DFT results

compound & space group & system & method & average volume per atom [Å3/atom] \\
\hline
ordered Hf0.5Ti0.5S2 & P-3m1, no. 164 & - & SCAN+rVV10 & 20.8 \\
ZrTaSn2S4Se4 & C2/m, no. 12 & - & rVV10 & 23.8 \\
ordered Lu3Al0.5Ga0.5N & Fm-3m, no. 225 & - & DFT (PBEsol) & 19.0 \\
Be2Sn2P3Bi & C2, no. 5 & - & hybrid DFT (HSE06) & 22.0 \\
In2CuGa3O6 & C2/m, no. 12 & - & HSE12s & 12.0 \\
Zr4TeSe3 & I4mm & - & DFT (LDA) & 20.6 \\
Ta2W4Mo & R-3m, no. 166 & +0.8% uniaxial strain parallel to [0001] & DFT (PBEsol) & 16.1 \\
IrAl7 & Pmmm, no. 47 & - & r2SCAN+SOC & 15.1 \\
TaNbMoAl & P4mm, no. 99 & - & AM05 & 16.5 \\
CdGe2SiP4 & Fmm2, no. 42 & - & DFT (r2SCAN) & 20.5 \\
LaSc2LuO6 & P3m1, no. 156 & - & DFT (PBEsol) & 12.6 \\
Ni5InTe & P4/mmm & - & MACE-MPA-0 (machine-learned potential) & 14.3 \\